gaseous CHFCl2, name: dichlorofluoromethane
functional: ωB97M-V without VV10//ωB97X-D3(BJ)
dipole moment: 1.26 D
mean static electronic polarizability: 6.58 Å³

gaseous Pt(cod), name: (1,5-cyclooctadiene)platinum
functional: ωB97M-V without VV10//ωB97X-D3(BJ)
dipole moment: 0.36 D

gaseous [BCl2(OMe)]2
functional: PBE0-D3(BJ)
dipole moment: 0.87 D
HOMO energy: -8.50 eV
calculated HOMO-LUMO gap: 8.18 eV
zero-point energy: 267.9 kJ/mol
standard entropy at 298 K: 455 J/(mol K)
harmonic wavenumber of the strongest infrared band: 874 cm-1

gaseous YCl2(NHMe)
functional: PBE0-D3(BJ)
dipole moment: 2.94 D
HOMO energy: -7.07 eV
calculated HOMO-LUMO gap: 4.92 eV
zero-point energy: 144.6 kJ/mol
standard entropy at 298 K: 391 J/(mol K)
harmonic wavenumber of the strongest infrared band: 373 cm-1

gaseous Al(CH3O)(CH3)Cl
functional: ωB97X-D3(BJ)
dipole moment: 1.05 D

gaseous MoCl3
functional: PBE0-D3(BJ)
dipole moment: 0.00 D
HOMO energy: -7.32 eV
calculated HOMO-LUMO gap: 3.84 eV
zero-point energy: 9.2 kJ/mol
standard entropy at 298 K: 345 J/(mol K)
harmonic wavenumber of the strongest infrared band: 444 cm-1

gaseous aniline
functional: ωB97M-V without VV10//ωB97X-D3(BJ)
dipole moment: 1.51 D
mean static electronic polarizability: 12.1 Å³

gaseous LaCp3, name: tris(cyclopentadienyl)lanthanum
functional: ωB97M-V without VV10//ωB97X-D3(BJ)
dipole moment: 0.00 D